DFT results

At the ωB97M-V//r2SCAN+rVV10 level, AlEt3 adsorbed on bare Si(100), with buckled dimers (p(2×2)) (coverage 0.85 per nm², reacted: split into AlC4H10 (on Si) and C2H5 (on Si), 1 Al-C bond opened) (remark: the same calculation in r2SCAN+rVV10 missed its lab check; counts from the monomer, though the vapour can be largely dimers; other products may be lower) shows an energy change on reactive adsorption of the gas-phase molecule (negative if exothermic) of -3.30 eV.